1. Te3Se in Im-3m: r²SCAN+rVV10 d$_{NN}$(Te–Se) 3.08 Å, first-neighbor distance r(Te–Te) 3.08 Å
2. YFeC in P4$_{2}$/mmc: DFT-r2SCAN (remark: metallic, and in good metals electrons carry most of the heat) B/G 1.88, compressional wave velocity 6.10 km s⁻¹, transverse speed of sound 3.40 km s⁻¹, v$_{m}$ 3.79 km s⁻¹, Debye temperature θ$_{D}$ 448 K, minimum lattice thermal conductivity 1.1 W m-1 K-1
3. Ca$_{3}$BiTe in Cmce: r²SCAN shifted to the HSE06 gap with spin–orbit coupling refractive index n$_{a}$ at 589 nm 3.05, refractive index for 589 nm light polarised parallel to the b-axis 3.61, n$_{c}$(589 nm) 3.51
4. Ba$_{3}$Cu$_{2}$Sb$_{4}$ in C2/m: r²SCAN+rVV10 mean ε2 over 800–2500 nm (interband only, no Drude term) 7.3